crystal, space group, method, result
tetragonal AlIn2Sc3, P4/mmm, r2SCAN meta-GGA, Al 3p orbital occupancy per atom 2.5; barycentre of the filled part of the Al 3p band referenced to the Fermi energy -2.44 eV
cubic Ba2O6SbSn, Fm-3m, r2SCAN meta-GGA, Sb 5s orbital occupancy per atom 1.1; barycentre of the filled part of the Sb 5s band referenced to the Fermi energy -8.85 eV; Sb 5p orbital occupancy per atom 1.2; barycentre of the filled part of the Sb 5p band referenced to the Fermi energy -7.44 eV; O 2p orbital occupancy per atom 5.1; barycentre of the filled part of the O 2p band referenced to the Fermi energy -5.01 eV
AgCuS4, P2/c, r2SCAN meta-GGA, Ag 4d orbital occupancy per atom 9.8; barycentre of the filled part of the Ag 4d band referenced to the Fermi energy -3.79 eV; Cu 3d orbital occupancy per atom 9.5; barycentre of the filled part of the Cu 3d band referenced to the Fermi energy -3.55 eV; S 3p orbital occupancy per atom 4.4; barycentre of the filled part of the S 3p band referenced to the Fermi energy -3.99 eV
monoclinic Ga2Pd8Te, C2/m, r2SCAN meta-GGA, Te 5s orbital occupancy per atom 1.7; barycentre of the filled part of the Te 5s band referenced to the Fermi energy -12.74 eV; Te 5p orbital occupancy per atom 3.9; barycentre of the filled part of the Te 5p band referenced to the Fermi energy -5.06 eV
monoclinic Ga6IrNi5, C2/m, r2SCAN meta-GGA, Ni 3d orbital occupancy per atom 8.9; barycentre of the filled part of the Ni 3d band referenced to the Fermi energy -2.20 eV; Ir 5d orbital occupancy per atom 8.1; barycentre of the filled part of the Ir 5d band referenced to the Fermi energy -3.53 eV; Ga 4s orbital occupancy per atom 1.0; barycentre of the filled part of the Ga 4s band referenced to the Fermi energy -8.06 eV
orthorhombic IrRhY2Zn, Imm2, r2SCAN meta-GGA, Zn 3d orbital occupancy per atom 9.9; barycentre of the filled part of the Zn 3d band referenced to the Fermi energy -7.22 eV
hexagonal In3Mg3Rh, P6_3/mmc, r2SCAN meta-GGA, Rh 4d orbital occupancy per atom 8.8; barycentre of the filled part of the Rh 4d band referenced to the Fermi energy -2.47 eV; In 5s orbital occupancy per atom 1.3; barycentre of the filled part of the In 5s band referenced to the Fermi energy -5.49 eV; In 5p orbital occupancy per atom 2.4; barycentre of the filled part of the In 5p band referenced to the Fermi energy -3.03 eV
orthorhombic As2MnNi, Pmn2_1, r2SCAN meta-GGA, Mn 3d orbital occupancy per atom 5.6; barycentre of the filled part of the Mn 3d band referenced to the Fermi energy -3.29 eV; Ni 3d orbital occupancy per atom 8.8; barycentre of the filled part of the Ni 3d band referenced to the Fermi energy -2.30 eV; As 4s orbital occupancy per atom 1.7; barycentre of the filled part of the As 4s band referenced to the Fermi energy -11.65 eV